[r2SCAN with half a core hole] amorphous In-Ga-Zn oxide (In:Ga:Zn = 3:2:1), O atom (of those within 4 Å) whose 1s level changes most at an O vacancy (charge +2) (remark: such values missed their lab check; a learned potential made the glass; some sites aren't minima in HSE06; some sites include a lasting rearrangement of the glass): centroid of the O K-edge X-ray absorption spectrum between 528 and 548 eV, broadened by 1 eV, aligned to the experimental peak of ZnO and averaged over the 3 sites where O is coordinated by 3 In = 538.27 eV, center of gravity of the O K-edge absorption between 528 and 548 eV, averaged over the 4 sites with 3 In and 1 Ga nearest neighbors (1 eV broadening, calibrated against the experimental ZnO peak) = 538.80 eV, centroid of the O K-edge X-ray absorption spectrum between 528 and 548 eV, broadened by 1 eV, aligned to the experimental peak of ZnO and averaged over the 3 sites where O is coordinated by 4 In = 538.41 eV, center of gravity of the O K-edge absorption between 528 and 548 eV, averaged over the 3 sites with 1 In and 2 Ga nearest neighbors (1 eV broadening, calibrated against the experimental ZnO peak) = 538.68 eV, center of gravity of the O K-edge absorption from 528 to 548 eV (mean of the 5 sites coordinated to 1 In, 1 Ga and 1 Zn, with 1 eV broadening, energy scale calibrated to the measured ZnO peak) = 538.88 eV, center of gravity of the O K-edge absorption from 528 to 548 eV (mean of the 3 sites coordinated to 1 In, 1 Ga and 2 Zn, with 1 eV broadening, energy scale calibrated to the measured ZnO peak) = 538.68 eV
[r2SCAN with half a core hole] In2O3 in the amorphous state, O atom (of those within 4 Å) whose 1s level changes most at an O vacancy (charge +2) (remark: such values missed their lab check; a learned potential made the glass; some sites aren't minima in HSE06; some sites include a lasting rearrangement of the glass): centre of gravity of the oxygen K-edge absorption spectrum over 528–548 eV, with 1 eV broadening and calibration to the measured peak of ZnO, averaged across 29 sites = 538.21 eV, centre of gravity of the oxygen K-edge X-ray absorption from 528 to 548 eV, with 1 eV broadening and the energy scale set by the measured ZnO peak, smallest of 29 site values = 537.69 eV, center of gravity of the O K-edge absorption spectrum between 528 and 548 eV (broadened by 1 eV, calibrated against the measured peak of ZnO, highest of 29 sites) = 538.78 eV, 1σ spread of the O K-edge absorption centroid over 29 sites = 0.25 eV, centroid of the O K-edge X-ray absorption spectrum between 528 and 548 eV, broadened by 1 eV, aligned to the experimental peak of ZnO and averaged over the 17 sites where O is coordinated by 3 In = 538.27 eV, centroid of the O K-edge X-ray absorption spectrum between 528 and 548 eV, broadened by 1 eV, aligned to the experimental peak of ZnO and averaged over the 11 sites where O is coordinated by 4 In = 538.12 eV
[r2SCAN with a full core hole] InGaZnO4 quenched into the amorphous state at 270 K ps⁻¹, random O atom, defect-free (remark: such values missed their lab check; a learned potential made the glass): center of gravity of the O K-edge absorption between 528 and 548 eV, averaged over the 5 sites with 3 In and 1 Zn nearest neighbors (1 eV broadening, calibrated against the experimental ZnO peak) = 538.20 eV, center of gravity of the O K-edge absorption between 528 and 548 eV, averaged over the 5 sites with 1 In and 2 Ga nearest neighbors (1 eV broadening, calibrated against the experimental ZnO peak) = 538.56 eV, center of gravity of the O K-edge absorption from 528 to 548 eV (mean of the 6 sites coordinated to 1 In, 1 Ga and 1 Zn, with 1 eV broadening, energy scale calibrated to the measured ZnO peak) = 538.52 eV, center of gravity of the O K-edge absorption from 528 to 548 eV (mean of the 7 sites coordinated to 1 In, 1 Ga and 2 Zn, with 1 eV broadening, energy scale calibrated to the measured ZnO peak) = 538.57 eV, center of gravity of the O K-edge absorption between 528 and 548 eV, averaged over the 5 sites with 1 In and 3 Zn nearest neighbors (1 eV broadening, calibrated against the experimental ZnO peak) = 538.53 eV